* CdBe3S3Se [Pmm2]: r²SCAN+D3(BJ) calculated minimum direct band gap 3.140 eV
* ZrTiGe2O8 [I-4]: PBEsol (remark: doubtful: two programs disagree under PBEsol) birefringence Δn (ne − no) -0.099
* Co7Al [Fm-3m]: OFR2 magnetic moment per atom 1.3 μB per atom
* Hf2In2N [R-3m], on the lattice of Ti2In2N: PBEsol wavenumber of the lowest-lying optical phonon at the Brillouin zone centre (negative if imaginary) 55.60 1/cm
* Ti2As [P4/nmm]: r²SCAN ΔEf -0.9 eV per atom
* PdIn2 [I4/mcm]: BEEF-vdW ΔEf -0.4 eV per atom
* SrMgZnGa2 [I-4m2], at 2 GPa: vdW-DF3-opt1 DOS near EF (about ±0.2 eV) 0.411 states/eV per atom
* CoRh [Amm2], using the FeCo cell parameters: OFR2 DOS near EF (about ±0.2 eV) 1.343 states/eV per atom, degree of spin polarisation around EF 20.99 %, maximum atom-resolved spin moment 1.109 Bohr magnetons
* ordered WSe1.25Te0.75 [P3m1], +3% strain applied along the [1-100] axis: LDA calculated minimum direct band gap 0.380 eV
* SrTiPt2Al [I-4m2]: PBEsol wavenumber of the lowest-lying optical phonon at the Brillouin zone centre (negative if imaginary) 103.2 1/cm
* YLaSi2 [Amm2]: LDA average volume per atom 23 Å³/atom
* Sc2GaN3 [Immm], biaxial ε∥ = +2.4%, (001) plane: r²SCAN average volume per atom 11 Å³/atom
* SrGeCl [R-3m]: PET-MAD-S 1.6 (machine-learned potential) wavenumber of the lowest-lying optical phonon at the Brillouin zone centre (negative if imaginary) 60.82 1/cm
* MnAl5 [P-62m], biaxial ε∥ = +1.5%, (0001) plane: PET-OMat-S (machine-learned potential) average volume per atom 15 Å³/atom
* ZrFeRhGa [F-43m], biaxial ε∥ = -0.75%, (001) plane: PBEsol average volume per atom 14 Å³/atom
* Ta2NbRh [P4/mmm]: PET-OMat-S (machine-learned potential) wavenumber of the lowest-lying optical phonon at the Brillouin zone centre (negative if imaginary) 100.5 1/cm
* Au3Sn6BiSb2 [C2/m], +1.5% strain applied along the [001] axis: PET-OMat-S (machine-learned potential) average volume per atom 27 Å³/atom
* NbCrN [P4/nmm]: OFR2 ΔEf -0.9 eV per atom
* In2CuGa3O6 [C2/m], biaxial ε∥ = -1.5%, (001) plane: PBEsol average volume per atom 12 Å³/atom
* LaYAl2 [P4/mmm]: LDA DOS near EF (about ±0.2 eV) 0.475 states/eV per atom
* Cs2HgGeSe4 [I-42m]: r²SCAN average volume per atom 33 Å³/atom
* D022 HfAl3 [I4/mmm]: OFR2 DOS near EF (about ±0.2 eV) 0.316 states/eV per atom, average band velocity magnitude at EF 6.521 10⁵ m/s
* ScGaAl2N4 [P3m1], -0.5% strain applied along the [0001] axis: SCAN average volume per atom 12 Å³/atom
* Heusler Co2FeSn [Fm-3m]: HSE06 (remark: without LO-TO splitting) highest optical phonon frequency at Γ 226 1/cm